DFT results

| Crystal | Space group | Case | Theory | Remark | Result |
|---|---|---|---|---|---|
| clean β-Si<sub>3</sub>N<sub>4</sub>(0001) surface | - | C atom (bonded to N and 3 C; C-N 1.51 Å, C-C 1.52 to 1.53 Å) of intact adsorbed SiH2(NHtBu)2, 0.67 nm⁻² coverage | r2SCAN ΔSCF on r2SCAN+rVV10 geometries | not checked against measurements; the surface is metastable, as it has a lower form; partly dissociated, with a bond stretched by over 18%; at best metastable, as a reacted form is lower | core-level C 1s binding-energy shift (relative to C bonded to N and 3 C in gaseous SiH2(NHtBu)2) 0.20 eV; initial-state part of the C 1s shift (relative to C bonded to N and 3 C in gaseous SiH2(NHtBu)2) 1.24 eV; final-state (screening) part of the C 1s shift (relative to C bonded to N and 3 C in gaseous SiH2(NHtBu)2) -1.04 eV |
| WSi2 | I4/mmm | H migration by the interstitial mechanism, at the highest saddle for diffusion within the (001) plane, H next to 2 Si and 1 W | r2SCAN | - | QTAIM atomic charge q(H) -0.79 e; H Bader volume 4.3 Å³ |
| diffusion of the pair of substitutional Cl and a vacancy on Ru sites along the coincidence interface of RuAl(110) with Ti-terminated TiN(111) | - | 13:21 lattice match, 11.3° rotation, strains of 1.7% and -1.2% in TiN | PBEsol | the same calculation in r2SCAN missed its lab check; an idealized interface | point-defect segregation energy from bulk RuAl (negative if exothermic) -2.25 eV |
| monoclinic HfO<sub>2</sub> | P2<sub>1</sub>/c, monoclinic | La–Nb complex (La<sub>Hf</sub>–Nb<sub>Hf</sub>), charge +2, spin 1, about C1 symmetry, nucleus: Hf with 7 O at 2.02 to 2.51 Å, 6.39 Å from the atom with the most spin | DD-PBE0 on HSE06 geometries | the isotropic part lacks core polarization | ¹⁷⁷Hf isotropic hyperfine parameter a<sub>iso</sub> -10.4 MHz; axial part (A∥ − A<sub>iso</sub>)/2 of the ¹⁷⁷Hf hyperfine tensor -0.45 MHz |